DFT results

HSE06 hybrid DFT predicts that the barium zinc copper phosphide BaZnCu2P2 in No. 164 (remark: doubtful: it includes the strain energy of another functional's geometry) has a formation energy per atom of -0.50 eV per atom.